Calculated properties

Task: estimate the PBEsol result for HfCoIr2Si4 (space group Pm) (+1.5% biaxial strain in the (001) plane).
Answer: electronic density of states near the Fermi level (within about 0.2 eV) 0.357 states/eV per atom, strain energy 6.218 meV atom⁻¹ and ⟨σ∥⟩ (tension positive) 4.422 GPa

Q: What does r2SCAN give for Ni (started as Fmmm)?
A: The electronic density of states near the Fermi level (within about 0.2 eV) is 1.285 states/eV per atom, the mean magnitude of the group velocity on the Fermi surface is 3.426 10⁵ m/s, the spin polarisation of the electronic states near the Fermi level is -77.57 %, the VRH shear modulus G is 107.0 GPa, the Young's modulus E in the Hill approximation is 277.3 GPa and the elastic stiffness c11 is 315.9 GPa.
As measured, it has a shear modulus of 76 GPa (typical value), a Young's modulus of 207 GPa (bulk) and a C11 of 261 GPa.

Q: What does PBEsol give for Nb4AsP3 (space group C2) (+3% uniaxial strain along [010], other dimensions held) (remark: doubtful)?
A: The electronic density of states near the Fermi level (within about 0.2 eV) is 0.143 states/eV per atom.

Q: What does PBEsol give for TaNbCN (space group Cm)?
A: The electronic density of states near the Fermi level (within about 0.2 eV) is 0.523 states/eV per atom and the mean magnitude of the group velocity on the Fermi surface is 3.362 10⁵ m/s.

Q: What does PBEsol give for Pt2PdGe2 (space group Amm2) (at 2.5 GPa)?
A: The electronic density of states near the Fermi level (within about 0.2 eV) is 0.381 states/eV per atom.

Task: estimate the r2SCAN result for BiSe (space group P6_3/mmc) (on the lattice of InSe) (remark: doubtful).
Answer: electronic density of states near the Fermi level (within about 0.2 eV) 0.519 states/eV per atom and mean magnitude of the group velocity on the Fermi surface 7.359 10⁵ m/s

Task: estimate the LDA result for rock-salt CdTe (space group Fm-3m).
Answer: electronic density of states near the Fermi level (within about 0.2 eV) 0.445 states/eV per atom and mean magnitude of the group velocity on the Fermi surface 6.111 10⁵ m/s

Task: estimate the PBEsol result for MnNbSi2 (space group P21) (-0.8% uniaxial strain along [010]).
Answer: electronic density of states near the Fermi level (within about 0.2 eV) 0.655 states/eV per atom, spin polarisation of the electronic states near the Fermi level 0.41 %, largest atomic spin magnetic moment 1.091 μB, strain energy 0.746 meV atom⁻¹ and axial stress under uniaxial loading (tensile positive) -2.278 GPa

Task: estimate the PBEsol result for Mo (space group Fm-3m).
Answer: electronic density of states near the Fermi level (within about 0.2 eV) 1.250 states/eV per atom, mean magnitude of the group velocity on the Fermi surface 5.513 10⁵ m/s and total energy with respect to the body-centered cubic phase 433.1 meV atom⁻¹

Task: estimate the LDA result for TbGaAs (space group P-6m2) (remark: doubtful).
Answer: electronic density of states near the Fermi level (within about 0.2 eV) 2.152 states/eV per atom

Q: What does LDA give for Mn2CoPd (space group P4/mmm)?
A: The electronic density of states near the Fermi level (within about 0.2 eV) is 0.536 states/eV per atom, the mean magnitude of the group velocity on the Fermi surface is 3.444 10⁵ m/s, the spin polarisation of the electronic states near the Fermi level is 44.20 % and the largest atomic spin magnetic moment is 3.366 μB.

Task: estimate the PBEsol result for MoRu (space group R-3m).
Answer: electronic density of states near the Fermi level (within about 0.2 eV) 1.037 states/eV per atom, mean magnitude of the group velocity on the Fermi surface 5.410 10⁵ m/s and energy relative to the Amm2 phase -32.42 meV atom⁻¹

Task: estimate the SCAN result for ZrLi (space group Pm-3m).
Answer: electronic density of states near the Fermi level (within about 0.2 eV) 0.977 states/eV per atom and mean magnitude of the group velocity on the Fermi surface 3.370 10⁵ m/s

Task: estimate the PBEsol result for PtPdSi2 (space group P2_1/m).
Answer: electronic density of states near the Fermi level (within about 0.2 eV) 0.236 states/eV per atom

Q: What does LDA (VWN) give for ZrCuSi2 (space group P4/nmm) (-3% biaxial strain in the (001) plane)?
A: The electronic density of states near the Fermi level (within about 0.2 eV) is 0.370 states/eV per atom.

Q: What does LDA give for HfTa2TiSi4 (space group R3m)?
A: The electronic density of states near the Fermi level (within about 0.2 eV) is 0.607 states/eV per atom.

Task: estimate the LDA result for GaAl (space group Pm-3m).
Answer: electronic density of states near the Fermi level (within about 0.2 eV) 0.403 states/eV per atom and mean magnitude of the group velocity on the Fermi surface 15.84 10⁵ m/s

Q: What does WC give for Na4AgTl3 (space group P-4m2) (remark: doubtful)?
A: The electronic density of states near the Fermi level (within about 0.2 eV) is 0.403 states/eV per atom.

Task: estimate the PBEsol result for ZrTiN2 (space group P4/mmm).
Answer: electronic density of states near the Fermi level (within about 0.2 eV) 0.404 states/eV per atom and mean magnitude of the group velocity on the Fermi surface 7.517 10⁵ m/s

Task: estimate the PBE result for hcp Rh (space group P6_3/mmc).
Answer: electronic density of states near the Fermi level (within about 0.2 eV) 1.774 states/eV per atom

Task: estimate the r2SCAN result for a 2D sheet of FeCoTe2 (+0.75% biaxial strain in its plane) (remark: doubtful).
Answer: electronic density of states near the Fermi level (within about 0.2 eV) 0.504 states/eV per atom, strain energy 0.273 meV atom⁻¹ and average in-plane stress σ2D (+ tensile, − compressive) 0.511 N/m

Task: estimate the PBEsol result for Fe4CoPdNi2 (space group Amm2) (+1.5% biaxial strain in the (001) plane).
Answer: electronic density of states near the Fermi level (within about 0.2 eV) 0.960 states/eV per atom, spin polarisation of the electronic states near the Fermi level -65.91 %, largest atomic spin magnetic moment 2.672 μB, strain energy 5.242 meV atom⁻¹ and ⟨σ∥⟩ (tension positive) 4.804 GPa

Q: What does PBE give for PtNiAs (space group P4/nmm)?
A: The electronic density of states near the Fermi level (within about 0.2 eV) is 0.738 states/eV per atom.

Q: What does LAK give for TiNbCSi (space group R3m) (at 6 GPa)?
A: The electronic density of states near the Fermi level (within about 0.2 eV) is 0.529 states/eV per atom and the mean magnitude of the group velocity on the Fermi surface is 4.696 10⁵ m/s.